DFT results

SrMg2N2 (P-3m1) | LDA | computed VBM–CBM gap: 1.96 eV
ZnPtAgMg (F-43m) | rMS-RPBEl | formation energy from the elements: -0.44 eV atom⁻¹
V3PtGeSi3 (P4mm) | r²SCAN | theoretical density: 7.820 g/cm³ | mean nearest-neighbour distance: 2.531 Å | a-axis lattice constant: 3.146 Å | c-axis lattice parameter: 10.83 Å | mean distance d_avg of the 14 nearest atoms from the V site: 2.754 Å
In4SbBi3 (P-43m) | HISS | computed VBM–CBM gap: 0.00 eV
YAgTe2 (R3m) | r²SCAN | directionally averaged hole effective mass (harmonic mean): 0.384 m₀
CoZr5 (P4/mmm) | HSE (remark: without LO-TO splitting) | highest phonon wavenumber at q = 0 (without LO–TO splitting): 211 cm-1
RhAs (P63/mmc), on the lattice of RhSb | HSE | lowest zone-center optical phonon frequency (negative if imaginary): -69.02 cm-1
Ag2GeS2Te (Cmc2_1) | PET-OMat-S (machine-learned potential) | shear modulus (VRH average): 14.16 GPa | aggregate Young's modulus Y (VRH): 38.52 GPa | largest normal-mode wavenumber at the simulation cell's Brillouin-zone center: 364.9 cm-1 | Poisson's ratio (Voigt–Reuss–Hill average): 0.360 | isotropic aggregate VP: 3.551 km/s | transverse wave speed cT in a polycrystalline solid: 1.660 km/s